rev-vdW-DF2 gives K2SnCl2I4 (#12) a softest optical mode frequency at q = 0 (negative if unstable) of -30.40 cm^-1.

PBEsol gives TaV2Ge6 (#21) a DOS near EF (about ±0.2 eV) of 0.515 states/eV per atom, a Voigt–Reuss–Hill shear modulus of 112.7 GPa, a Hill-averaged Young's modulus of 272.1 GPa, a VRH Poisson's ratio of 0.207, a longitudinal acoustic velocity (polycrystalline average) of 5.837 km/s and a transverse wave speed cT in a polycrystalline solid of 3.547 km/s.

PBEsol predicts that Cs2KRbO4Cl2 (Cm) has an atomic volume of 27 Å^3/atom.

SCAN gives FePtNi (#107) (+1.6% biaxial strain in the (110) plane) a DOS near EF (about ±0.2 eV) of 0.683 states/eV per atom, a mean carrier speed at the Fermi energy of 4.708 10⁵ m/s, a spin polarization around the Fermi energy of -52.84 % and a largest local magnetic moment (spin contribution) of 3.173 μB.

PBEsol predicts that SnGe5 (#156) has a softest optical mode frequency at q = 0 (negative if unstable) of 43.97 cm^-1, a directionally averaged lattice thermal conductivity κL at 300 K of 22.31 W/m-K, an in-plane (⊥ c) lattice thermal conductivity at 300 K of 23.86 W/m-K, a κph ∥ c at 300 K of 19.19 W/m-K and an average lattice thermal conductivity of the isotopically pure crystal at 300 K of 24.30 W/m-K.

rVV10 predicts that Ag2Ga2S3Te (P3m1) has an atomic volume of 25 Å^3/atom.

r2SCAN gives BaPdGe3 (I4mm) (at 2 GPa) a volumetric strain of -2.501 %.

HSE06 gives HfGeTe (#129) a DOS near EF (about ±0.2 eV) of 0.141 states/eV per atom.

r2SCAN-L predicts that RbTlBa2Br6 (#146) has an electron effective mass m* of 1.23 mₑ.

r2SCAN predicts that BeZn2CdTe4 (#6) has a formation energy per atom of -0.5 eV per atom.

HSE06 predicts that TlK4CuO2S (P4/mmm) has a density ρ of 3.312 g/cm³, a nearest-neighbor distance averaged over all atoms of 2.456 Å, a unit-cell parameter a of 5.250 Å, a cell parameter along the c axis of 8.885 Å and an average Tl-site bond length (2 nearest neighbors) of 2.649 Å.

PBEsol gives Mg2S3O (#4) a directionally averaged hole effective mass (harmonic mean) of 0.979 mₑ, a Voigt–Reuss–Hill shear modulus of 32.12 GPa, a Hill-averaged Young's modulus of 83.81 GPa, a maximum phonon frequency at Γ (simulation cell) of 622.1 cm^-1, an enthalpy of mixing ΔH_mix from the Pa-3 end members MgO2 and MgS2 of 28.45 meV/atom and a VRH Poisson's ratio of 0.305.